{"formula": "ZrO₂ in the amorphous state", "case": "reaction Zr-O + H2S → Zr-SH + H-O of one molecule with one Zr-O bond, at one 2.18 Å bond picked as typical, with the attacked Zr bonded to 7 O, and the leaving O to 3 Zr at angles of 102° and 103° to the bond, with the molecule beside it, before it reacts", "xc": "r2SCAN+rVV10", "remark": "a learned potential made the glass; other bonds change too", "QTAIM charge of the attacked Zr center [e]": 2.64, "partial charge (Bader) on the leaving O [e]": -1.29, "Bader charge on the S atom of the molecule [e]": 0.09, "transferred-H Bader charge [e]": -0.14}
{"formula": "amorphous Zr2Al2O7", "case": "reaction Zr-O + H2 → Zr-H + H-O of one molecule with one Zr-O bond, at one 2.16 Å bond picked as typical, with the attacked Zr bonded to 6 O, and the leaving O to 1 Al and 2 Zr at angles of 117° and 125° to the bond, with the molecule beside it, before it reacts", "xc": "r2SCAN+rVV10", "remark": "a learned potential made the glass", "QTAIM charge of the attacked Zr center [e]": 2.69, "partial charge (Bader) on the leaving O [e]": -1.49, "Bader charge q of the attacking H from the incoming molecule [e]": 0.02, "transferred-H Bader charge [e]": -0.02}
{"formula": "ZrSiO₄ in the amorphous state", "case": "reaction Zr-O + NH3 → Zr-NH2 + H-O of one molecule with one Zr-O bond, at one 2.19 Å bond picked as typical, with the attacked Zr bonded to 7 O, and the leaving O to 1 Si and 2 Zr at angles of 102° and 105° to the bond, with the molecule beside it, before it reacts", "xc": "r2SCAN+rVV10", "remark": "a learned potential made the glass; other bonds change too", "QTAIM charge of the attacked Zr center [e]": 2.61, "partial charge (Bader) on the leaving O [e]": -1.49, "Bader charge on the N atom of the molecule [e]": -1.33, "transferred-H Bader charge [e]": 0.45}